First-principles data

[r2SCAN+rVV10] SiO2(101) (α-cristobalite, single SiOH: 4.9 nm⁻²), Hf atom (in C8H23HfN4; bonded to 4 N, and to 2 O of the surface) of the adsorbed product of the step O-Hf(NEtMe)3* + Me2NNH2 → O-Hf(NEtMe)2(NHNMe2)* + HNEtMe (earlier: Hf(NEtMe)4 binds at O-H and loses NEtMe as HNEtMe), surface coverage 0.61 nm⁻² (remark: the product may have lower forms): shortest bond length Hf-N = 2.03 Å, longest bond length Hf-N = 2.35 Å, shortest bond length Hf-O (to the surface) = 1.99 Å, longest bond length Hf-O (to the surface) = 2.51 Å, height above the adsorbate-free surface's top heavy atom = 1.4 Å
[r2SCAN+rVV10] β-Si3N4(0001) with 6.0 NH2 and 6.0 NH per nm², Hf atom (in C4H15HfN4; bonded to 3 N, and to 2 N of the surface) of the adsorbed product of the step N-Hf(NMe2)3* + N2H4 → N-Hf(NMe2)2(NHNH2)* + HNMe2 (earlier: Hf(NMe2)4 binds at N-H and loses NMe2 as HNMe2), coverage 0.67 per nm² (remark: the product may have lower forms): shortest bond length Hf-N = 2.05 Å, longest bond length Hf-N = 2.12 Å, shortest bond length Hf-N (to the surface) = 2.11 Å, longest bond length Hf-N (to the surface) = 2.50 Å, height above the adsorbate-free surface's top heavy atom = 1.5 Å
[r2SCAN+rVV10] Ir(111) surface with a 1/4 ML (2×2) oxygen overlayer in fcc hollow sites, Hf atom (bonded to 4 N, and to O and Ir of the surface) of intact adsorbed Hf(NMe2)4, surface coverage 0.98 nm⁻²: shortest bond length Hf-N = 2.04 Å, longest bond length Hf-N = 2.38 Å, bond length Hf-O (to the surface) = 2.20 Å, bond length Hf-Ir (to the surface) = 2.79 Å, height above the adsorbate-free surface's top heavy atom = 1.5 Å
[r2SCAN+rVV10] clean wz-ZnO(10-10) surface, Hf atom (in C6H18HfN3; bonded to 3 N, and to 2 O of the surface) of the adsorbed product of the step Hf(NMe2)4 → Hf(NMe2)3* + NMe2*, surface coverage 0.75 nm⁻² (remark: the product may have lower forms): shortest bond length Hf-N = 2.04 Å, longest bond length Hf-N = 2.23 Å, shortest bond length Hf-O (to the surface) = 2.03 Å, longest bond length Hf-O (to the surface) = 2.11 Å, height above the adsorbate-free surface's top heavy atom = 1.6 Å
[r2SCAN+rVV10] Mo(110) surface with a 1/2 ML (2×1) oxygen overlayer in threefold sites, Hf atom (in C6H18HfN3; bonded to 3 N, and to 2 O of the surface) of reacted Hf(NMe2)4 (split into C6H18HfN3 (on Mo and O) and C2H6N (on Mo)), surface coverage 0.89 nm⁻² (remark: other products may be lower): shortest bond length Hf-N = 2.04 Å, longest bond length Hf-N = 2.17 Å, shortest bond length Hf-O (to the surface) = 2.06 Å, longest bond length Hf-O (to the surface) = 2.19 Å, height above the adsorbate-free surface's top heavy atom = 1.8 Å
[r2SCAN+rVV10] surface-hydroxylated m-HfO2(-111) (2.3 OH_t and 2.3 OH_br per nm²), Hf atom (in C9H17HfN2O3; bonded to 2 N and 3 C, and to 2 O of the surface) of the adsorbed product of the step O-Hf(C5H5)(NMe2)2* + O3 → O-Hf(NMe2)2(C5H5O3)* (earlier: HfCp(NMe2)3 binds at O-H and loses NMe2 as HNMe2), surface coverage 0.76 nm⁻² (remark: the product may have lower forms): shortest bond length Hf-N = 2.20 Å, longest bond length Hf-N = 2.24 Å, shortest bond length Hf-C = 2.43 Å, longest bond length Hf-C = 2.66 Å, shortest bond length Hf-O (to the surface) = 1.90 Å, longest bond length Hf-O (to the surface) = 2.16 Å
[r2SCAN+rVV10] clean (100) surface of silicon with p(2×2) ordering of buckled dimers, Hf atom (in C9H24HfN3; bonded to 3 N, and to Si of the surface) of the adsorbed product of the step Hf(NEtMe)4 → Hf(NEtMe)3* + NEtMe*, surface coverage 0.85 nm⁻² (remark: the product may have lower forms): shortest bond length Hf-N = 2.00 Å, longest bond length Hf-N = 2.25 Å, bond length Hf-Si (to the surface) = 2.66 Å, height above the adsorbate-free surface's top heavy atom = 1.7 Å
[r2SCAN+rVV10] clean (100) surface of germanium with p(2×2) ordering of buckled dimers, Hf atom (in C6H18HfN3; bonded to 3 N, and to 2 Ge of the surface) of the adsorbed product of the step Hf(NMe2)4 → Hf(NMe2)3* + NMe2*, surface coverage 0.78 nm⁻² (remark: the product may have lower forms): shortest bond length Hf-N = 1.99 Å, longest bond length Hf-N = 2.23 Å, shortest bond length Hf-Ge (to the surface) = 2.69 Å, longest bond length Hf-Ge (to the surface) = 3.20 Å, height above the adsorbate-free surface's top heavy atom = 1.5 Å
[r2SCAN+rVV10] bare W(110), Hf atom (bonded to 3 N and 5 C) of intact adsorbed HfCp(NMe2)3, coverage 0.88 per nm²: shortest bond length Hf-N = 2.20 Å, longest bond length Hf-N = 2.21 Å, shortest bond length Hf-C = 2.61 Å, longest bond length Hf-C = 2.66 Å, height above the adsorbate-free surface's top heavy atom = 2.8 Å
[r2SCAN+rVV10] Ru(0001), with a full layer of H in fcc hollows, Hf atom (in C11H24HfN3, which has no bond to the surface; bonded to 3 N and 5 C) of reacted HfCp(NMe2)3 (turned into C11H24HfN3 (with H from the slab, with no bond to the surface)), coverage 0.99 per nm² (remark: other products may be lower): shortest bond length Hf-N = 1.99 Å, longest bond length Hf-N = 2.31 Å, shortest bond length Hf-C = 2.47 Å, longest bond length Hf-C = 2.52 Å, height above the adsorbate-free surface's top heavy atom = 4.7 Å